Simulation summary

We ran MACE-MPA-0 (machine-learned potential) on rhombohedral CoNiCl₆ (space group R3m) (remark: doubtful: it includes the strain energy of another functional's geometry) and found that its relative energy vs. P3̄1m ordering is -2.096 meV per atom.